DFT results

formula  system  functional  remark  log10(R_W(110)/R_Si<sub>3</sub>N<sub>4</sub>) for uptake at 150 °C  log10(R_W(110)/R_Si<sub>3</sub>N<sub>4</sub>) for uptake at 250 °C  log10(R_W(110)/R_Si<sub>3</sub>N<sub>4</sub>) for uptake at 350 °C
bare W(110) versus amorphous Si3N4 with 4.3 NH2 and 4.3 NH per nm²  initial uptake of bis(cyclopentadienyl)dihydridomolybdenum after the inhibitor bis(dimethylamino)dimethylsilane (100 Pa; a full layer wherever it stays), precursor at 10 Pa  transition-state theory on rev-vdW-DF2//r2SCAN+rVV10 (no better than guessing on published processes)  this method missed its lab check on sticking probabilities; first steps on ideal surfaces, not a film's selectivity; one patch of a glass that a learned potential made; the slab has a lower form; this approach missed its lab check on selectivity; uptake on W(110) may be too high  10.8  8.8  7.4